Simulation summary

Formula, System, Functional, Remark, Result
amorphous gallium zinc oxide with an atomic Ga:Zn ratio of 5:1, "H atom (neighbours Ga at 1.57 Å (which has 3 O); nearest O at 2.26 and 2.42 Å) at an O vacancy holding one H (charge 0; as H on metal; the missing O was bonded to 2 Ga and 1 Zn; nearest metals Ga at 1.7 Å, Ga at 1.8 Å, Zn at 2.4 Å, Ga at 2.9 Å and Ga at 3.1 Å)", LAK on r²SCAN geometries, a learned potential made the glass; this form is never the stable one in HSE06, s-like net spin within the atom's PAW radius 0.001 electrons
amorphous Ga-Zn oxide (Ga:Zn = 1:5), "Ga atom (neighbours O at 1.80, 1.83 and 1.84 Å; nearest metal Zn at 2.88 Å; 1.89 Å from the defect) at an O vacancy (charge +1; the missing O was bonded to 2 Ga and 1 Zn; nearest metals Ga at 1.6 Å, Ga at 1.9 Å, Zn at 2.2 Å, Zn at 3.0 Å and Zn at 3.4 Å)", DFT-r2SCAN, a learned potential made the glass; the structure isn't a minimum in HSE06; this form is never the stable one in HSE06, s-like net spin within the atom's PAW radius 0.014 electrons; p-orbital spin population in the atom's PAW sphere 0.038 electrons; d-orbital spin population in the atom's PAW sphere 0.013 electrons